compound; space group; case; functional; remark; result
SrLuCo4Ge4; Cmmm, #65; -; GGA-PBEsol; -; volume 15.7 Å³ per atom
Na4LiI5; R-3m, #166; -; HISS+SOC; -; calculated band gap 4.79 eV
TaNbRu3; Cmcm; -; PET-MAD-S 1.6 (machine-learned potential); without LO-TO splitting; highest zone-center phonon 255 cm⁻¹
TiWGe; P4/nmm, #129; -; LDA; doubtful: it includes the strain energy of another functional's geometry; formation energy -0.08 eV per atom
Cs2KRbAu4Se4; Imm2, #44; -2% axial strain in the [100] direction; GGA-PBEsol; -; "energy relative to the unstrained cell 1.632 meV/atom; uniaxial stress, positive in tension -0.815 GPa"
HfZr2; P6/mmm, #191; -; HSE06; without LO-TO splitting; highest zone-center phonon 162 cm⁻¹
Hf2MnRh; P4/mmm, #123; -1.6% axial strain in the [110] direction; GGA-PBEsol; without LO-TO splitting; highest zone-center phonon 240 cm⁻¹
ScAg3As2O8; C2/m; at 6 GPa; GGA-PBEsol; -; lowest optical phonon at the zone centre (negative if imaginary) -52.44 cm⁻¹